First-principles data

- cubic NbRuSb(110) grown on cubic GeTe(110), lattice match 4: r²SCAN+rVV10 work of separation 1.76 J/m², shortest distance across 2.47 Å, interface dipole -0.371 eV
- hexagonal Ti(0001) grown on monoclinic CuAl(001): r²SCAN+rVV10 work of separation 3.62 J/m², shortest distance across 2.59 Å, contact potential 0.605 eV
- t-HfO$_2$(100) grown on t-ZrO$_2$(100), lattice match 3: r²SCAN+rVV10 work of separation 3.61 J/m², shortest distance across 2.06 Å, interface dipole 0.240 eV
- hexagonal Zr$_5$Al$_3$C(0001) grown on hexagonal Ru(0001): r²SCAN+rVV10 work of separation 4.64 J/m², shortest distance across 2.43 Å, contact potential -0.925 eV
- cubic TaC(100) grown on triclinic HfZrO$_4$(001) [baddeleyite (001)]: r²SCAN+rVV10 (remark: this method failed a lab check: work of separation) work of separation 1.95 J/m²
- R-3m RbErS2(0001) on F-43m GaAs(111)A, fit 2: r²SCAN+rVV10 work of separation 0.286 J/m², shortest distance across 3.61 Å, interface dipole -1.67 eV
- Mn5Si3-type Ti$_5$Si$_3$(0001) grown on cubic Nb$_3$Sn(111): r²SCAN+rVV10 work of separation 4.15 J/m², shortest distance across 2.44 Å, contact potential 0.673 eV
- cubic ZrB$_{12}$(110) grown on cubic ZrO$_2$(110): r²SCAN+rVV10 (remark: this method failed a lab check: work of separation) work of separation 2.88 J/m²
- P63/mmc Ti(0001) on F-43m BAs(111)B: r²SCAN+rVV10 (remark: this method failed a lab check: work of separation) work of separation 3.94 J/m²
- P-3m1 TiTe2(0001) on R-3m Bi2Te2Se(0001): r²SCAN+rVV10 (remark: this method failed a lab check: work of separation) work of separation 0.257 J/m²
- orthorhombic AlInN$_2$(010) [wurtzite (10-10)] grown on trigonal MgCl$_2$(0001): r²SCAN+rVV10 work of separation 0.310 J/m², shortest distance across 3.36 Å, interface dipole 0.378 eV
- P63/mmc MoSe2(0001) on Pnma LaYO3(100): r²SCAN+rVV10 work of separation 0.458 J/m², shortest distance across 3.05 Å, interface dipole 0.179 eV
- tetragonal VNi$_3$(101) grown on cubic TbHg(100): r²SCAN+rVV10 work of separation 4.41 J/m², shortest distance across 2.57 Å, contact potential 1.33 eV
- hexagonal NbSe$_2$(0001) grown on orthorhombic NiGe(001): r²SCAN+rVV10 work of separation 1.26 J/m², shortest distance across 2.42 Å, contact potential 1.16 eV
- I4/mcm CuAl2(101) on Fm-3m Ac(100): r²SCAN+rVV10 work of separation 2.25 J/m², shortest distance across 2.93 Å, contact potential 1.93 eV
- 3C-Ag(111) grown on hexagonal BN(0001): r²SCAN+rVV10 (remark: this method failed a lab check: work of separation) work of separation 0.460 J/m²
- Fd-3m LuRh2(100) on R-3m MgCN2(01-12): r²SCAN+rVV10 (remark: this method failed a lab check: work of separation) work of separation 1.19 J/m²
- hexagonal C(0001) grown on monoclinic Ba$_2$TiO$_4$(001): r²SCAN+rVV10 (remark: this method failed a lab check: work of separation) work of separation 0.286 J/m²
- tetragonal LaCuOS(102) grown on cubic SrTiO$_3$(100): r²SCAN+rVV10 work of separation 1.48 J/m², shortest distance across 1.94 Å, interface dipole -0.688 eV
- hexagonal AuSn(10-10) grown on rhombohedral PtTe(0001): r²SCAN+rVV10 work of separation 0.677 J/m², shortest distance across 2.91 Å, contact potential -0.402 eV
- NiAs-type RhTe(10-10) grown on α-V$_3$S(110): r²SCAN+rVV10 work of separation 1.79 J/m², shortest distance across 2.23 Å, contact potential 1.17 eV
- cubic TaC(100) grown on tetragonal InGaSb$_2$(001) [zincblende (100)]: r²SCAN+rVV10 (remark: this method failed a lab check: work of separation) work of separation 1.16 J/m²
- cubic Ca(111) grown on rhombohedral Bi$_2$Te$_2$S(0001): r²SCAN+rVV10 (remark: this method failed a lab check: work of separation) work of separation 2.83 J/m²
- P-43m Cu3NbSe4(110) on Fd-3m Si(100), fit 3: r²SCAN+rVV10 work of separation 1.04 J/m², shortest distance across 2.22 Å, interface dipole -0.785 eV